When the substitutional Cl-F pair (both on Cu sites) in copper (Cu) (Fm-3m, #225) (108-site supercell) is calculated with r²SCAN (remark: not checked against measurements; the two sharing one site, which wasn't tried, may be lower; only an order of magnitude, with no vibrational entropy), the log10 of the equilibrium pairing constant (the pairs' concentration over the product of the lone atoms', all per host atom, in dilute solution at 100 °C) is 10.8 and the log10 of the equilibrium pairing constant (the pairs' concentration over the product of the lone atoms', all per host atom, in dilute solution at 400 °C) is 5.9.
We ran r²SCAN on the interstitial-interstitial H–O complex in copper dialuminide (CuAl2) (I4/mcm, #140) (θ phase structure, 96-site supercell) (remark: not checked against measurements; only an order of magnitude, with no vibrational entropy) and found that its log10 of the equilibrium pairing constant (the pairs' concentration over the product of the lone atoms', all per host atom, in dilute solution at 100 °C) is 2.4 and its log10 of the equilibrium pairing constant (the pairs' concentration over the product of the lone atoms', all per host atom, in dilute solution at 400 °C) is 1.8.
We ran PBEsol on rescaled r2SCAN geometries on interstitial H paired with Mo substituting for Al in aluminum (Al) (Fm-3m, #225) (108-site supercell) (remark: not checked against measurements; takes r2SCAN's k-mesh correction, which is too large for this functional; only an order of magnitude, with no vibrational entropy) and found that its log10 of the equilibrium pairing constant (the pairs' concentration over the product of the lone atoms', all per host atom, in dilute solution at 100 °C) is 3.7 and its log10 of the equilibrium pairing constant (the pairs' concentration over the product of the lone atoms', all per host atom, in dilute solution at 400 °C) is 2.4.
We ran r²SCAN on interstitial O paired with Ti substituting for Mo in molybdenum (Mo) (Im-3m, #229) (108-site supercell) (remark: not checked against measurements; only an order of magnitude, with no vibrational entropy) and found that its log10 of the equilibrium pairing constant (the pairs' concentration over the product of the lone atoms', all per host atom, in dilute solution at 100 °C) is 11.8 and its log10 of the equilibrium pairing constant (the pairs' concentration over the product of the lone atoms', all per host atom, in dilute solution at 400 °C) is 6.7.
We ran r²SCAN on the C-C pair (C off-centre on a vacant Ni site) in NiAl (Pm-3m) (CsCl type structure, 108-site supercell) (remark: not checked against measurements; the lone C has another site of nearly the same energy; may include binding to the vacancy beside C; the two sharing one site, which wasn't tried, may be lower; only an order of magnitude, with no vibrational entropy) and found that its log10 of the equilibrium pairing constant (the pairs' concentration over the product of the lone atoms', all per host atom, in dilute solution at 100 °C) is 20.7 and its log10 of the equilibrium pairing constant (the pairs' concentration over the product of the lone atoms', all per host atom, in dilute solution at 400 °C) is 11.5.
When the Al_Ir–O_Ir pair (with O off-center) in iridium (Ir) (Fm-3m, #225) (108-site supercell) is calculated with PBEsol on rescaled r2SCAN geometries (remark: not checked against measurements; may include binding to the vacancy beside O; only an order of magnitude, with no vibrational entropy), the log10 of the equilibrium pairing constant (the pairs' concentration over the product of the lone atoms', all per host atom, in dilute solution at 100 °C) is 12.1 and the log10 of the equilibrium pairing constant (the pairs' concentration over the product of the lone atoms', all per host atom, in dilute solution at 400 °C) is 6.9.
We ran RPBE on rescaled r2SCAN geometries on the substitutional In-Pt pair (both on Ag sites) in silver (Ag) (Fm-3m, #225) (108-site supercell) (remark: not checked against measurements; only an order of magnitude, with no vibrational entropy) and found that its log10 of the equilibrium pairing constant (the pairs' concentration over the product of the lone atoms', all per host atom, in dilute solution at 100 °C) is 2.5 and its log10 of the equilibrium pairing constant (the pairs' concentration over the product of the lone atoms', all per host atom, in dilute solution at 400 °C) is 1.9.
When a pair of O atoms occupying interstitial sites in ruthenium (Ru) (P6_3/mmc, #194) (96-site supercell) is calculated with r²SCAN (remark: not checked against measurements; the interaction reaches far, so further shells and periodic images may matter; only an order of magnitude, with no vibrational entropy), the log10 of the equilibrium pairing constant (the pairs' concentration over the product of the lone atoms', all per host atom, in dilute solution at 100 °C) is 5.9 and the log10 of the equilibrium pairing constant (the pairs' concentration over the product of the lone atoms', all per host atom, in dilute solution at 400 °C) is 3.2.